First-principles data

We ran r²SCAN on Ce3Co2Zn2 (space group No. 12) (6 GPa) and found that its cell volume per atom is 18 Å³ per atom.

We ran SevenNet-l3i5 (machine-learned potential) on InAl3AsSb3 (space group No. 160) (remark: without LO-TO splitting) and found that its maximum zone-center phonon frequency (no LO-TO splitting) is 328 cm-1.

When Bi3SbTe6 (space group R-3m) (R-3m order with 0% unlike pairs) is calculated with MS-B86bl (remark: doubtful: it includes the strain energy of another functional's geometry), the E − E(R3m ordering) is -0.479 meV/atom.

When CoCu5Pd3 (space group No. 44) (10 GPa) is calculated with DFT-LDA, the net magnetic moment μ is 0.2 μ_B/atom.

When FePd8Cu2 (space group No. 12) ((001) plane strained biaxially by -1%) is calculated with HSE, the calculated E_gap is 0.0 eV.

When BaAuP (space group No. 119) is calculated with r²SCAN, the K0 is 62 GPa.

We ran PET-OMat-S (machine-learned potential) on Sc4TiSe3 (space group No. 65) (remark: not the ground state) and found that its Hill shear modulus is 25.05 GPa, its E_VRH is 67.29 GPa, its ν_VRH is 0.343, its longitudinal sound velocity vl (polycrystalline) is 4.823 km/s, its transverse wave speed cT in a polycrystalline solid is 2.356 km/s and its Debye characteristic temperature from elastic data is 283.9 K.

We ran PET-OMat-S (machine-learned potential) on InB4Sb5 (space group No. 44) and found that its cell volume per atom is 21 Å³ per atom.

We ran TPSS on AgIn (space group No. 221) and found that its enthalpy of formation is 0.0 eV/atom.

When V2Fe (space group No. 139) is calculated with r²SCAN (remark: doubtful), the net magnetic moment μ is 0.1 μ_B/atom.

Measurements on unstrained PbO (tetragonal, P4/nmm) find a band gap of 1.9 eV (indirect). We ran MN15 on alpha-PbO (space group No. 129) ([100] axis strained uniaxially by +1%) and found that its calculated E_gap is 3.4 eV.

We ran DFT-LDA on tetragonal perovskite SrHfO3 ([110] axis strained uniaxially by +1.5%) and found that its cell volume per atom is 13 Å³ per atom.

When Sn3HfS3Se5 (space group No. 156) is calculated with HSE, the calculated direct band gap is 1.691 eV and the median of the optical transition energies is 5.330 eV.

We ran DFT-LDA on ZrCoNi2Al4 (space group No. 123) (constrained to the TiCoNi2Al4 lattice) and found that its density of states N(E) averaged over approximately EF ± 0.2 eV is 0.494 states/eV per atom.

When CdZnGeSe4 (space group I-4) (-3% biaxial strain in the (001) plane) is calculated with HSE, the unit-cell parameter a is 5.379 Å, the lattice parameter c is 12.21 Å, the ρ_calc is 5.326 g/cc, the mean distance to the closest neighbouring atom is 2.417 Å, the d_min(Ge–first shell) is 2.362 Å and the largest Ge–ligand distance in the first coordination shell is 2.362 Å.

We ran r²SCAN on Cu4ZrS4 (space group I-42m) and found that its unit-cell parameter a is 5.547 Å, its lattice parameter c is 10.74 Å, its ρ_calc is 4.759 g/cc and its mean distance to the closest neighbouring atom is 2.324 Å.

When TiIrCo4 (space group No. 216) ([001] axis strained uniaxially by -1.2%) is calculated with GGA-PBEsol, the cell volume per atom is 12 Å³ per atom.

We ran DFT-LDA on Ag3TlGa2Se6 (space group No. 82) (remark: doubtful: it includes the strain energy of another functional's geometry) and found that its enthalpy of formation is -0.3 eV/atom.

When GaAl4SbAs4 (space group No. 44) is calculated with PET-OMAD-S (machine-learned potential), the Debye characteristic temperature from elastic data is 332.1 K.

When Mo2Ru3 (space group P3m1) (-0.75% uniaxial strain along [0001]) is calculated with r²SCAN, the avg. transverse strain εT is 0.200 %.

We ran r²SCAN on NiCuAl2 (space group No. 44) and found that its cell volume per atom is 13 Å³ per atom.

We ran AK13 on In3Sc2N5 (space group No. 12) ([001] axis strained uniaxially by +2%) and found that its directional harmonic mean hole mass ⟨1/mh*⟩⁻¹ is 0.533 m_e.

We ran PET-OMat-S (machine-learned potential) on BaPt2P (space group No. 141) and found that its Hill shear modulus is 11.84 GPa, its E_VRH is 33.87 GPa, its C11 is 125.4 GPa, its C12 is 39.80 GPa, its C13 is 57.32 GPa and its C33 is 191.3 GPa.

When 1T-TaS2 is calculated with rev-vdW-DF2, the calculated E_gap is 0.0 eV.

Experimentally, unstrained Fe0.25Ni0.75 (Pm-3m) has a saturation moment per atom of 1.22 μB (single crystal, 300 K, atomically ordered, volume magnetization). When L12 Ni3Fe (+4.5% biaxial (111) strain at constant perpendicular cell length) is calculated with r²SCAN, the net magnetic moment μ is 1.4 μ_B/atom.

When Cu2CoCrO4 (space group P-3m1) (spins up-up-down) is calculated with AK13, the net magnetic moment μ is 0.1 μ_B/atom.

When SC16 GaAs ([110] axis strained uniaxially by -1%) is calculated with r²SCAN, the E_strain is 0.740 meV/atom and the uniaxial stress σ (positive in tension) is -1.194 GPa.

We ran rMS-RPBEl on Sn2O (space group No. 136) and found that its calculated E_gap is 0.0 eV.

We ran optPBE-vdW on CePtIn2 (space group No. 63) and found that its calculated E_gap is 0.0 eV.

We ran PBEsol+DMFT on KNa2VSe4 (space group No. 121) and found that its calculated E_gap is 1.1 eV.

We ran PET-MAD-S 1.6+D3(BJ) (machine-learned potential) on SnZnS2 (space group No. 156) and found that its K0 is 33 GPa.

When V2RhNi (space group No. 123) is calculated with AM05 (remark: doubtful: it includes the strain energy of another functional's geometry), the enthalpy of formation is -0.2 eV/atom.